First-principles data

Compound & Symmetry & Theory & Result \\
\hline
Mg₁₅HgGa₈P₈N₃₂ & P1 & r2SCANh & calculated band-gap energy (incl. SOC) 3.60 eV; density 4.29 g/cm^3; decomposition energy ΔE_d (compound minus competing phases) 64 meV/atom \\
YBi₇Zn₁₆V₈O₄₈ & P1 & HSE06 & calculated band-gap energy (incl. SOC) 3.99 eV \\
Bi₂₅GaO₃₉ & P1 & HSE06 & calculated band-gap energy (incl. SOC) 3.26 eV; density 9.00 g/cm^3; decomposition energy ΔE_d (compound minus competing phases) 12 meV/atom \\
Ag₈BiGa₇O₁₆ & P1 & r2SCANh & calculated band-gap energy (incl. SOC) 1.85 eV; density 6.74 g/cm^3; decomposition energy ΔE_d (compound minus competing phases) 95 meV/atom \\
Mg₄₀CdZn₇N₃₂ & Imm2 & r2SCANh & calculated band-gap energy (incl. SOC) 1.97 eV; density 3.39 g/cm^3; decomposition energy ΔE_d (compound minus competing phases) 111 meV/atom \\
RaSr3Ti4O12 & Im-3m & HSE06 & calculated band-gap energy (incl. SOC) 3.29 eV \\
Rb₁₆Li₈GaAl₇H₄₈ & C2/m & r2SCANh & calculated band-gap energy (incl. SOC) 3.39 eV; density 2.48 g/cm^3; decomposition energy ΔE_d (compound minus competing phases) 7 meV/atom \\
Ca7PbHf12O32 & Cm & HSE06 & calculated band-gap energy (incl. SOC) 4.80 eV \\